Computed values

## a-InGaZnO4, O atom (bonded to 2 In and 1 Ga; 3.49 Å from the defect) at interstitial H (charge +1; as a hydroxyl; nearest metals Zn at 2.5 Å, Zn at 2.5 Å, In at 2.6 Å, In at 2.8 Å and In at 3.1 Å)
r²SCAN results
remark: not checked against measurements; a learned potential made the glass; includes a lasting rearrangement of the glass; without the cell's charged background, about 0.2 eV higher per unit of positive charge; with the core hole its sign may differ
initial-state O 1s binding-energy shift (relative to its element's mean in the defect-free film): -0.30 eV
initial-state O 1s binding-energy shift (relative to the same atom without the defect): 0.10 eV